First-principles data

cubic perovskite barium lithium hydride, neutral hydrogen vacancy, periodic cell with 40 atoms by LDA (VWN) -> net spin magnetization integrated over the cell 0.926 μB, max. atomic spin moment ms 0.036 μB
magnesium tin nitride (space group P3m1), neutral magnesium vacancy, 36-atom simulation cell, -2% equibiaxial strain parallel to (0001) by r2SCAN+rVV10 -> net spin magnetization integrated over the cell 2.074 μB, max. atomic spin moment ms 0.435 μB
B20 cobalt monosilicide, iron incorporated on the cobalt sublattice, x_Fe = 25% by DFT (PBEsol) -> net spin magnetization integrated over the cell 0.984 μB, max. atomic spin moment ms 0.425 μB
AlPb2TaO6 (space group Pmm2), neutral oxygen vacancy (site 2 of 5), periodic cell with 40 atoms by DFT (PBE) (remark: doubtful) -> net spin magnetization integrated over the cell 0.205 μB, max. atomic spin moment ms 0.032 μB
KNa4Cl5 (space group C2/m), Cd substituting for Na (site 1 of 2), 1 in 12 by SCAN -> net spin magnetization integrated over the cell 1 μB, max. atomic spin moment ms 0.377 μB
willemite-II trisilicon tetranitride, bismuth incorporated on the silicon sublattice, site fraction 1/12 by r2SCAN+D3(BJ) -> net spin magnetization integrated over the cell 1 μB, max. atomic spin moment ms 0.153 μB
nickel monoxide (space group R-3m), antimony incorporated on the nickel sublattice, site fraction 1/14 by r2SCAN meta-GGA (remark: doubtful: the moment doesn't fit the electron count, so bands are partly filled on this k-mesh) -> net spin magnetization integrated over the cell 2.112 μB, max. atomic spin moment ms 1.551 μB
Hf2ZrS5Se (space group P3m1), V substituting for Hf (next to 3 S and 3 Se), 12.5% V by DFT (PBE) -> net spin magnetization integrated over the cell 1.002 μB, max. atomic spin moment ms 1.157 μB